Th impurity at the coincidence-matched Ir(111)/Ta(110) (bcc) heterointerface, one solute atom per 0.77 nm², matched at 6:5 surface cells, rotated by 19.5°, Ta strained by 0.8% and -1.3% by RPBE (remark: the same calculation in r2SCAN missed its lab check; an idealized interface, with no sites tried inside the Ta; the conductor would break within itself first) → Rice-Wang change in cleavage work per impurity atom (negative when embrittling), impurity left on the Ta side of the cleaved interface 0.04 eV
CH₃NHCH₂CH₂N(CH₃)CH₃ adsorbed on the Ni/Si-terminated NiSi(111) surface by rev-vdW-DF2 → shortest adsorbate-to-substrate N–Si bond distance 2.08 angstrom, max. C-N bond length (adsorbate) 1.50 angstrom, d(C–C) in the adsorbate 1.53 angstrom
α-quartz SiO₂ (P3₂21, No. 154), Ir_Si center, charge -3, spin 1, about C1 symmetry by DD-PBE0 on HSE06 geometries (remark: the ground state is unsure) → total spin-up minus spin-down population of the Ir atoms 1.56 electrons, total spin-up minus spin-down population of the O atoms 0.43 electrons, total spin-up minus spin-down population of the Si atoms 0.00 electrons
solid C13H36Si4 (SMILES C[Si](C)(C)C([Si](C)(C)C)([Si](C)(C)C)[Si](C)(C)C), molecular crystal, space group P213, 4 formula units per primitive cell by rev-vdW-DF2 → mean r(Si–C) 1.899 angstrom, shortest intermolecular H···H distance 2.34 angstrom, shortest C···H contact between neighbouring molecules 2.92 angstrom, shortest intermolecular C···C distance 3.92 angstrom